Computed values

Compound, Case, Functional, Remark, Result
aqueous reaction HF + H12Si6 (SMILES [SiH2]1[SiH2][SiH2][SiH2][SiH2][SiH2]1) → SiH2F(SiH2SiH2SiH2SiH2SiH3), "1 M undissociated species in pure water, implicit solvent only", r2SCAN-D4/SMD//B3LYP-D4, checked against only a few measurements; the continuum hydrates HF too weakly, ΔG of reaction (25 °C) -65.0 kJ mol⁻¹
solution-phase reaction HCl + GeH(OH)(SiH3)2 → H2O + GeHCl(SiH3)2 (solvent: water), "1 M undissociated species in pure water, implicit solvent only", DLPNO-CCSD(T)/CBS//B3LYP-D4 plus ωB97M-V/SMD solvation, checked against only a few measurements, ΔG of reaction (25 °C) -60.1 kJ mol⁻¹
solution-phase reaction H2O2 + AlCl2(PH2)(H2O) → H2O + AlCl2(OPH2)(H2O) (solvent: water), "1 M undissociated species in pure water, implicit solvent only", ωB97M-V/SMD//B3LYP-D4, checked against only a few measurements, ΔG of reaction (25 °C) -407.2 kJ mol⁻¹; reaction electronic energy -421.2 kJ mol⁻¹
the aqueous reaction H2O + C6H10O3Si2 (SMILES O[Si](O)(O[SiH3])c1ccccc1) → SiH3(OH) + C6H8O3Si (SMILES O[Si](O)(O)c1ccccc1), "undissociated molecules at 1 mol/L in pure water, no explicit solvent", DLPNO-CCSD(T)/CBS//B3LYP-D4 plus ωB97M-V/SMD solvation, checked against only a few measurements, ΔG of reaction (25 °C) 7.6 kJ mol⁻¹
the aqueous reaction SiF3(CH2CH3) + HF → CH3(CH3) + SiF4, "undissociated molecules at 1 mol/L in pure water, no explicit solvent", ωB97M-V/C-PCM//B3LYP-D4, checked against only a few measurements, ΔG of reaction (25 °C) -106.2 kJ mol⁻¹
the aqueous reaction S(O)2(OH)(OOH) + SiH4 → H2SO4 + SiH3(OH), "undissociated molecules at 1 mol/L in pure water, no explicit solvent", r2SCAN-D4/SMD//B3LYP-D4, checked against only a few measurements, ΔG of reaction (25 °C) -422.7 kJ mol⁻¹
solution-phase reaction H2O2 + GeF2(OH)(SiH3) → H2O + GeF2(OH)(OSiH3) (solvent: water), "1 M undissociated species in pure water, implicit solvent only", r2SCAN-D4/SMD//B3LYP-D4, checked against only a few measurements, ΔG of reaction (25 °C) -409.7 kJ mol⁻¹
the aqueous reaction HCl + Ti(OH)(OSiH3)3 → SiH3(OH) + TiCl(OH)(OSiH3)2, "undissociated molecules at 1 mol/L in pure water, no explicit solvent", PBE0-D3(BJ)/SMD//B3LYP-D4, checked against only a few measurements, ΔG of reaction (25 °C) -20.9 kJ mol⁻¹
solution-phase reaction HF + SiH2(OH)2 → SiHF(OH)2 + H2 (solvent: water), "1 M undissociated species in pure water, implicit solvent only", PBE0-D3(BJ)/SMD//B3LYP-D4, checked against only a few measurements; the continuum hydrates HF too weakly, ΔG of reaction (25 °C) -118.6 kJ mol⁻¹
the aqueous reaction H3PO4 + SiF3(OGa(OH)2(H2O)) → SiF3(OP(O)(OH)2) + Ga(OH)3(H2O), "undissociated molecules at 1 mol/L in pure water, no explicit solvent", ωB97M-V/SMD//B3LYP-D4, checked against only a few measurements, ΔG of reaction (25 °C) 45.4 kJ mol⁻¹; reaction electronic energy 52.2 kJ mol⁻¹
solution-phase reaction HBr + AlCl2(AsH2)(H2O) → AsH3 + AlBrCl2(H2O) (solvent: water), "1 M undissociated species in pure water, implicit solvent only", ωB97M-V/C-PCM//B3LYP-D4, checked against only a few measurements, ΔG of reaction (25 °C) -104.0 kJ mol⁻¹
the aqueous reaction S(O)2(OH)(OOH) + Si(SiH3)4 → H2SO4 + Si(SiH3)3(OSiH3), "undissociated molecules at 1 mol/L in pure water, no explicit solvent", ωB97M-V/SMD//B3LYP-D4, checked against only a few measurements, ΔG of reaction (25 °C) -487.1 kJ mol⁻¹; reaction electronic energy -489.8 kJ mol⁻¹
solution-phase reaction NH2OH + Ge(OH)(GeH3)3 → Ge(OH)(GeH3)2(ONH2) + GeH4 (solvent: water), "1 M undissociated species in pure water, implicit solvent only", PBE0-D3(BJ)/SMD//B3LYP-D4, checked against only a few measurements, ΔG of reaction (25 °C) 8.7 kJ mol⁻¹
the aqueous reaction HOCl + Ge(OH)(SiH3)3 → HCl + Ge(OH)(SiH3)2(OSiH3), "undissociated molecules at 1 mol/L in pure water, no explicit solvent", DLPNO-CCSD(T)/CBS//B3LYP-D4 plus ωB97M-V/SMD solvation, checked against only a few measurements, ΔG of reaction (25 °C) -356.3 kJ mol⁻¹
the aqueous reaction Si(OH)2(OSiH3)(CH2NH2) + H2O → Si(OH)3(CH2NH2) + SiH3(OH), "undissociated molecules at 1 mol/L in pure water, no explicit solvent", LC-ωPBE-D3(BJ)/SMD//B3LYP-D4, checked against only a few measurements, ΔG of reaction (25 °C) 8.6 kJ mol⁻¹
solution-phase reaction NH2OH + SiH(SiH3)2(OSiH3) → SiH(ONH2)(SiH3)(OSiH3) + SiH4 (solvent: water), "1 M undissociated species in pure water, implicit solvent only", LC-ωPBE-D3(BJ)/SMD//B3LYP-D4, checked against only a few measurements, ΔG of reaction (25 °C) -85.0 kJ mol⁻¹
solution-phase reaction H2O2 + SiF(OH)2(NHSiH3) → SiH3(NH2) + SiF(OH)2(OOH) (solvent: water), "1 M undissociated species in pure water, implicit solvent only", LC-ωPBE-D3(BJ)/SMD//B3LYP-D4, checked against only a few measurements, ΔG of reaction (25 °C) 0.9 kJ mol⁻¹
the aqueous reaction S(O)2(OH)(OOH) + SiH(OH)3 → H2SO4 + Si(OH)4, "undissociated molecules at 1 mol/L in pure water, no explicit solvent", ωB97M-V/SMD//B3LYP-D4, checked against only a few measurements, ΔG of reaction (25 °C) -468.1 kJ mol⁻¹; reaction electronic energy -475.7 kJ mol⁻¹
aqueous reaction C2H10O3Si3 (SMILES C[Si]1(C)O[SiH2]O[SiH2]O1) + H3PO4 → Si(CH3)2(OP(O)(OH)2)(OSiH2OSiH2OH), "1 M undissociated species in pure water, implicit solvent only", LC-ωPBE-D3(BJ)/SMD//B3LYP-D4, checked against only a few measurements, ΔG of reaction (25 °C) -1.1 kJ mol⁻¹
aqueous reaction step H2O2 + Si(OH)3(Ge(SiH3)3) → H2O + Si(OH)3(OGe(SiH3)3), "1 M undissociated species in pure water, implicit solvent only", LC-ωPBE-D3(BJ)/SMD//B3LYP-D4, checked against only a few measurements, ΔG of reaction (25 °C) -431.9 kJ mol⁻¹
solution-phase reaction Br2 + Zn(OH)(SH)(H2O)2 → SHBr + ZnBr(OH)(H2O)2 (solvent: water), "1 M undissociated species in pure water, implicit solvent only", PBE0-D3(BJ)/SMD//B3LYP-D4, checked against only a few measurements, ΔG of reaction (25 °C) -97.5 kJ mol⁻¹
solution-phase reaction H2O + SiH2(OH)(GeH3) → SiH(OH)2(GeH3) + H2 (solvent: water), "1 M undissociated species in pure water, implicit solvent only", r2SCAN-D4/SMD//B3LYP-D4, checked against only a few measurements, ΔG of reaction (25 °C) -85.0 kJ mol⁻¹
the aqueous reaction Br2 + Si2H6 → SiH3Br + SiH3Br, "undissociated molecules at 1 mol/L in pure water, no explicit solvent", r2SCAN-D4/SMD//B3LYP-D4, checked against only a few measurements, ΔG of reaction (25 °C) -269.2 kJ mol⁻¹
conversion of HCl + Sn(OH)3(OSnF2(OH)) to SnF2Cl(OH) + Sn(OH)4 in water, "1 M undissociated species in pure water, implicit solvent only", DLPNO-CCSD(T)/CBS//B3LYP-D4 plus ωB97M-V/SMD solvation, checked against only a few measurements, ΔG of reaction (25 °C) -54.7 kJ mol⁻¹